A neutral In-site vacancy ($\mathrm{V_{In}}$) in InGa$_2$As$_3$ (Cm, no. 8) (30-atom cell, from the pure elements) was studied in LDA (remark: doubtful), where its defect formation enthalpy ΔH$_f$ equals 3.04 eV.
Within r2SCAN+D3(BJ)-ATM, a neutral Bi-site vacancy ($\mathrm{V_{Bi}}$) in BiYO$_2$Te (I4mm, no. 107) (25-atom cell, from the pure elements) is found to have a defect formation enthalpy ΔH$_f$ of 3.27 eV.
Within r2SCAN, neutral interstitial Cu ($\mathrm{Cu_{i}}$) in face-centered cubic Cu (27-atom cell, from the pure elements) (remark: doubtful: it includes the strain energy of another functional's geometry) is found to have a defect formation enthalpy ΔH$_f$ of 3.86 eV.
A neutral Si-site vacancy ($\mathrm{V_{Si}}$) in TiSiGe (P2/c, no. 13) (24-atom cell, from the pure elements) was studied in PET-OMAD-S (machine-learned potential), where its defect formation enthalpy ΔH$_f$ equals 2.12 eV.
Within r2SCAN, neutral interstitial S ($\mathrm{S_{i}}$) in SnPtSSe$_3$ (P3m1, no. 156) (24-atom cell, from the pure elements) (remark: doubtful: it includes the strain energy of another functional's geometry) is found to have a defect formation enthalpy ΔH$_f$ of 2.16 eV.
Within PET-OMat-S (machine-learned potential), a neutral Ga-on-Al antisite defect ($\mathrm{Ga_{Al}}$) (site 1 of 3) in GaAlNAs (P3m1, no. 156) (36-atom cell, from the pure elements) is found to have a defect formation enthalpy ΔH$_f$ of 0.84 eV.
A neutral Sn-on-Pt antisite defect ($\mathrm{Sn_{Pt}}$) in fluorite-type PtSn$_2$ (24-atom cell, Sn-rich) was studied in PBEsol (remark: doubtful: it includes the strain energy of another functional's geometry), where its defect formation enthalpy ΔH$_f$ equals 0.77 eV.
Within WC, a neutral B-on-As antisite defect ($\mathrm{B_{As}}$) in icosahedral boron arsenide (B$_6$As) (28-atom cell, As-rich) (remark: doubtful: it includes the strain energy of another functional's geometry) is found to have a defect formation enthalpy ΔH$_f$ of 4.16 eV.
Within SevenNet-0+D3(BJ) (machine-learned potential), a neutral H interstitial in alpha-TiNBr (Pmmn) (24-atom cell, from the pure elements) is found to have a defect formation enthalpy ΔH$_f$ of -0.11 eV.
Within SCAN, a neutral S-on-Se antisite defect ($\mathrm{S_{Se}}$) in TaMoS$_2$Se$_2$ (P$\bar{6}$m2, no. 187) (24-atom cell, from the pure elements) (remark: doubtful: it includes the strain energy of another functional's geometry) is found to have a defect formation enthalpy ΔH$_f$ of -0.44 eV.
Within LAK, neutral O at an interstitial site ($\mathrm{O_{i}}$) in Al$_2$NP (P3m1, no. 156) (under -2% of biaxial strain in the (0001) plane (on the ordered crystal's own axes), 36-atom cell, from the pure elements) (remark: doubtful: it includes the strain energy of another functional's geometry) is found to have a defect formation enthalpy ΔH$_f$ of -2.11 eV.
Within PET-OMat-S (machine-learned potential), a neutral Li vacancy (next to 10 Li and 4 Mg) in Li3Mg2 (P-1) (35-atom cell, Li-rich) is found to have a defect formation enthalpy ΔH$_f$ of 0.65 eV.